tetragonal (P42/nmc) ZrO2:Ga with Ga at a cation-site fraction of 6.25% and compensating V_O at an O-site fraction of 1.56%, cell and ions relaxed to zero stress, single Zr30Ga2O63 SQS cell / r²SCAN+rVV10 / crystal volume per cation-sublattice site 33.35 Å3
clean Ru(0001), band of the torsion of CH3 bonded to N (mixed with the skeletal bend at N bonded to two C, Hf and Ru; rock of CH3 bonded to N; the higher in wavenumber of 2 such; one mode per cell) at the reacting site after the step Hf(NMe2)4 → Hf(NMe2)3* + NMe2*, cell area 1.0 nm² / r²SCAN+rVV10 (remark: not checked against measurements; the product may have lower forms) / integrated IR absorption intensity per cell, polarised along the surface normal 1.1 km/mol